First-principles data

compound, symmetry, method, opposite-spin valence band edge below the VBM [eV], onset of opposite-spin states above the bottom of the conduction band [eV]
cubic CrFeGaTi, "F-43m, cubic", DFT (r2SCAN), 0.83, 0.41
Gd3CmZr4O14, R-3m, DFT (r2SCAN), 0.71, 0.04
monoclinic Na₂PuSSe₂, "C2/m, monoclinic", DFT (r2SCAN), 0.51, 1.47
monoclinic Co₃O₁₆Te₂Ti₃, "Cm, monoclinic", r2SCAN+U, 0.05, 0.00
triclinic C₁₈H₂₀B₂F₆MnN₁₂Sb, "P-1, triclinic", r2SCAN+rVV10, 1.16, 1.45
monoclinic Au₃F₈, "P2₁/c, monoclinic", r2SCAN+rVV10, 0.22, 0.68
monoclinic C₁₈H₁₂CuN₂O₂, "P2₁/c, monoclinic", r2SCAN+rVV10, 0.05, 0.01
Cs2NaGdCl6, Fm-3m, r2SCAN+rVV10, 0.00, 0.98
CuNi2Ti3(PO4)6, P1, r2SCAN+U, 0.39, 0.01
tetragonal Cl₆Cs₂KMn, "I4/mmm, tetragonal", r2SCAN+U+rVV10, 0.61, 2.61
UBrF2, Cmcm, r2SCAN+U, 2.50, 0.78
CaNpF6, Fm-3m, r2SCAN+U, 2.75, 0.24